Crystal  Symmetry  Theory  Remark  Electron effective mass m* [m0]
AlIn2P2As  I-4m2, no. 119  SG4  -  0.08
HfSiC2  Cm  r2SCAN  doubtful  0.42
Al3GaInN5  R3m, no. 160  PBEsol  -  0.23
Pb3ZrSr4O12  P-1, no. 2  r2SCAN  -  0.56
Ga3CuAs2Te2  P-4m2, no. 115  HISS  doubtful  0.09
YBiO2Se  Cmcm  mBEEF  -  0.65
Zn4GeSe5  I4, no. 79  HSEsol  -  0.24
Zn5S2SeTe2  R3m, no. 160  AM05  -  0.11
Pd2RaBaO6  P3m1, no. 156  r²SCAN+D3(BJ)  -  1.35
Mo2ZnMgN4  P-3m1, no. 164  EV93  -  0.73
BaKAs  F-43m, no. 216  PBEsol+D3(BJ)  -  0.24
Na3Bi2SbTe6  C2/m  PBEsol  doubtful: it relaxed to a cell whose proportions differ from the given one's by over 8%  0.13
Ag2MgSiS4  I-4, no. 82  HSE06  -  0.25
Zn2CdMgS4  I-4, no. 82  r2SCAN  -  0.21
LaAt3  Cmcm  HSE06+D3(BJ)  -  1.17
PtBaF  R-3m, no. 166  PBEsol  -  0.32
HgCs2Rb2P2  R-3m, no. 166  HLE17  -  0.37
Au2ThNa2Se4  C2/m, no. 12  HSE06  -  0.23
MgBa2F6  P-3m1, no. 164  WC  -  0.80
Pb2SO  Pmc2_1, no. 26  LDA  -  0.39
CsGaBr3  C2/m  r2SCAN  -  0.62
AlGa2BN4  P-42m, no. 111  PBEsol  -  0.29
Ag2SrGeS4  I222, no. 23  PBEsol  doubtful: the gap is so narrow that the bands may be inverted  0.24
Ba3MgO4  Pm-3m  r2SCAN  -  0.29